* Ni2 O4 Sn1 (No. 227): rigid-ion Morse (force field) isotropic Poisson ratio (VRH) 0.358, polycrystalline P-wave velocity 6.047 km s⁻¹, speed of sound (shear waves, polycrystal) 2.845 km s⁻¹, Debye temperature from elastic wave velocities 424.5 K
* Al1 Ga5 Mn2 (No. 21): r2SCAN isotropic Poisson ratio (VRH) 0.295, polycrystalline P-wave velocity 4.179 km s⁻¹, speed of sound (shear waves, polycrystal) 2.254 km s⁻¹, Debye temperature from elastic wave velocities 302.5 K
* Al1 Fe1 Mn1 Zn1 (No. 47): r2SCAN isotropic Poisson ratio (VRH) 0.258, polycrystalline P-wave velocity 5.624 km s⁻¹, speed of sound (shear waves, polycrystal) 3.214 km s⁻¹, Debye temperature from elastic wave velocities 450.7 K
* Ag3 Na1 S4 Zr1 (No. 215): HSE06 (remark: doubtful: two programs disagree under PBEsol) isotropic Poisson ratio (VRH) 0.304, speed of sound (shear waves, polycrystal) 1.869 km s⁻¹, Debye temperature from elastic wave velocities 210.3 K
* Mo5 Ta3 (No. 229): PBEsol isotropic Poisson ratio (VRH) 0.326, polycrystalline P-wave velocity 5.438 km s⁻¹, speed of sound (shear waves, polycrystal) 2.764 km s⁻¹, Debye temperature from elastic wave velocities 365.6 K
* Ca1 Cu3 O12 Si4 (No. 204): HSE06 isotropic Poisson ratio (VRH) 0.224, polycrystalline P-wave velocity 9.956 km s⁻¹, speed of sound (shear waves, polycrystal) 5.938 km s⁻¹, Debye temperature from elastic wave velocities 965.9 K
* Fe1 Ir1 Ta6 (No. 200): r2SCAN isotropic Poisson ratio (VRH) 0.289, polycrystalline P-wave velocity 4.912 km s⁻¹, speed of sound (shear waves, polycrystal) 2.674 km s⁻¹, Debye temperature from elastic wave velocities 348.4 K
* Ca1 O4 Sr3 (No. 221): PBEsol isotropic Poisson ratio (VRH) 0.234, polycrystalline P-wave velocity 6.225 km s⁻¹, speed of sound (shear waves, polycrystal) 3.670 km s⁻¹, Debye temperature from elastic wave velocities 478.8 K
* Ni1 Pt4 U1 (No. 216): MACE-MPA-0 (machine-learned potential) isotropic Poisson ratio (VRH) 0.343, polycrystalline P-wave velocity 4.357 km s⁻¹, speed of sound (shear waves, polycrystal) 2.129 km s⁻¹, Debye temperature from elastic wave velocities 275.1 K
* Nb3Co (Pm-3n): r2SCAN isotropic Poisson ratio (VRH) 0.308, polycrystalline P-wave velocity 6.085 km s⁻¹, speed of sound (shear waves, polycrystal) 3.204 km s⁻¹, Debye temperature from elastic wave velocities 422.1 K
* Ca6 O8 Ta1 (No. 225): PBEsol isotropic Poisson ratio (VRH) 0.228
* A15 V3Pd (No. 223): r2SCAN isotropic Poisson ratio (VRH) 0.313, polycrystalline P-wave velocity 6.493 km s⁻¹, speed of sound (shear waves, polycrystal) 3.385 km s⁻¹, Debye temperature from elastic wave velocities 471.7 K
* Fe4 Ga1 V1 W2 (No. 47): r2SCAN (remark: doubtful) isotropic Poisson ratio (VRH) 0.296, polycrystalline P-wave velocity 4.491 km s⁻¹, speed of sound (shear waves, polycrystal) 2.417 km s⁻¹, Debye temperature from elastic wave velocities 339.6 K
* B2 YRh (Pm-3m): r2SCAN isotropic Poisson ratio (VRH) 0.368, polycrystalline P-wave velocity 4.509 km s⁻¹, speed of sound (shear waves, polycrystal) 2.057 km s⁻¹, Debye temperature from elastic wave velocities 254.5 K
* Co1 Gd1 Pb1 Si2 (No. 42): PBEsol isotropic Poisson ratio (VRH) 0.321, polycrystalline P-wave velocity 4.284 km s⁻¹, speed of sound (shear waves, polycrystal) 2.201 km s⁻¹, Debye temperature from elastic wave velocities 278.1 K
* Co2FeGe (Pm-3m): PET-OMat-S (machine-learned potential) isotropic Poisson ratio (VRH) 0.320, polycrystalline P-wave velocity 5.427 km s⁻¹, speed of sound (shear waves, polycrystal) 2.793 km s⁻¹, Debye temperature from elastic wave velocities 407.9 K